{"compound": "cyclo[CCCH(O)CHCH]* + * → cyclo[CCCCH(O)CH]* + H* over Ru(10-15)", "method": "rev-vdW-DF2", "remark": "not checked against measurements", "reaction energy with each species adsorbed separately [eV]": 0.05}
{"compound": "the reaction SiHI3* → SiI3* + H* on Si-terminated tetragonal MoSi2(112)", "method": "rev-vdW-DF2", "remark": "not checked against measurements; a pose with a barely broken bond is lower", "reaction energy with each species adsorbed separately [eV]": -1.32}
{"compound": "splitting of surface-bound SiIN(C(CH3)(NCH(CH3)2))(CH(CH3)2) into surface-bound SiI and N,N'-diisopropylacetamidinate fragments on the Si-terminated (111) face of CoSi2", "system": "iPr-amd: N,N'-diisopropylacetamidinate", "method": "rev-vdW-DF2", "remark": "not checked against measurements", "reaction energy with each species adsorbed separately [eV]": 0.06}
{"compound": "bare TiN(100)", "system": "reaction thiophene → C4H3S* + H* (by C-H scission, on the surface's metal atoms), 1.16 nm² cell", "method": "optB88-vdW//r²SCAN+rVV10", "remark": "not checked against measurements", "final-state energy with products adsorbed, relative to reactants at infinite separation [eV]": -0.17}